[r²SCAN+D4] Ge5Te6(0001) slab (space group R-3m): work function = 4.88 eV
[r2SCAN] MgFeCo(110) slab (space group Imma): work function = 3.83 eV